Simulation summary

r2SCAN gives ScIrSn in Pnma an rms Fermi velocity of 1.95 10⁵ m/s.
r2SCAN predicts that Mn3B4 in Immm has an rms Fermi velocity of 4.28 10⁵ m/s and a squared plasma energy (ħω_p)² of the majority spin channel less that of the minority channel of 5.6 eV².
r2SCAN predicts that BaPdP in P213 has an rms Fermi velocity of 2.73 10⁵ m/s.
r2SCAN predicts that Mn3Pd3Ge2As in P-62m has an rms Fermi velocity of 4.18 10⁵ m/s and a squared plasma energy (ħω_p)² of the majority spin channel less that of the minority channel of 9.1 eV².
r2SCAN predicts that YOsB2 in Pnma has an rms Fermi velocity of 2.12 10⁵ m/s.
r2SCAN predicts that Fe2P-type Mn2P in P-62m has an rms Fermi velocity of 2.55 10⁵ m/s.
r2SCAN gives VW2B4 in Immm an rms Fermi velocity of 5.65 10⁵ m/s.
r2SCAN gives Ba4Bi5Te3 in P4/mmm an rms Fermi velocity of 6.04 10⁵ m/s and a plasma frequency anisotropy ωp,mid/ωp,min of 4.3.
r2SCAN predicts that Ag6BiO8 in Fm-3m has an rms Fermi velocity of 2.23 10⁵ m/s.
r2SCAN gives CoBeAl in P4/nmm an rms Fermi velocity of 3.75 10⁵ m/s.
r2SCAN predicts that Pd3B in Pnma has an rms Fermi velocity of 5.21 10⁵ m/s and a plasma frequency anisotropy ωp,mid/ωp,min of 1.3.
r2SCAN gives TbWC2 in Pnma an rms Fermi velocity of 4.28 10⁵ m/s.
r2SCAN gives BaPdBi in P63/mmc an rms Fermi velocity of 4.50 10⁵ m/s and a plasma frequency anisotropy ωp,mid/ωp,min of 5.0.
r2SCAN predicts that WMn2B4 in Immm has an rms Fermi velocity of 4.83 10⁵ m/s and a squared plasma energy (ħω_p)² of the majority spin channel less that of the minority channel of -3.3 eV².
r2SCAN predicts that ThIr2Si2 in P4/nmm has an rms Fermi velocity of 3.89 10⁵ m/s and a plasma frequency anisotropy ωp,mid/ωp,min of 2.4.
r2SCAN predicts that Ni4P11 in Cm has an rms Fermi velocity of 2.78 10⁵ m/s.
r2SCAN predicts that Ni3InPbS2 in R-3m has an rms Fermi velocity of 4.13 10⁵ m/s and a plasma frequency anisotropy ωp,mid/ωp,min of 1.8.
r2SCAN predicts that α″-Fe8N has an rms Fermi velocity of 3.18 10⁵ m/s and a squared plasma energy (ħω_p)² of the majority spin channel less that of the minority channel of -1.7 eV².
r2SCAN predicts that TiTa2S6 in P-31m has an rms Fermi velocity of 5.40 10⁵ m/s and a r2SCAN mean in-plane plasma frequency ωp,∥ of 4.79 eV.
r2SCAN predicts that ZrFeSi in Pnma has an rms Fermi velocity of 2.53 10⁵ m/s.
r2SCAN predicts that LaMnCuGe2 in P4/nmm has an rms Fermi velocity of 2.90 10⁵ m/s.
r2SCAN predicts that Tc4Fe2GeSb in R-3m has an rms Fermi velocity of 3.40 10⁵ m/s.
r2SCAN predicts that YAlGe in Cmcm has an rms Fermi velocity of 7.05 10⁵ m/s.
r2SCAN gives RhIn3 in P42/mnm an rms Fermi velocity of 5.57 10⁵ m/s.
r2SCAN predicts that NaTcO3 in Pm-3m has an rms Fermi velocity of 4.47 10⁵ m/s.
r2SCAN gives Mo5SiP2 in I4/mcm an rms Fermi velocity of 2.90 10⁵ m/s.
r2SCAN gives Mn2Cu4InAl in R-3m an rms Fermi velocity of 8.78 10⁵ m/s and a squared plasma energy (ħω_p)² of the majority spin channel less that of the minority channel of 25.8 eV².
r2SCAN gives Rh4Ge3Te5 in R3 an rms Fermi velocity of 2.43 10⁵ m/s.
r2SCAN gives HfTaSe4 in P2/m an rms Fermi velocity of 5.72 10⁵ m/s and a difference between the maximum and minimum plasma frequencies (r2SCAN) of 3.34 eV.
r2SCAN gives ScPtGe in Pnma an rms Fermi velocity of 5.39 10⁵ m/s and a maximum-to-minimum plasma frequency ratio of 1.46.
r2SCAN gives Nb5Te4 in I4/m an rms Fermi velocity of 3.47 10⁵ m/s.
r2SCAN predicts that NbFeIr2 in P4/mmm has an rms Fermi velocity of 4.61 10⁵ m/s.